Simulation summary

tetragonal Ta8W (I4/mmm)
functional: HSE06
density of states N(E) averaged over approximately EF ± 0.4 eV: 0.983 states/eV per atom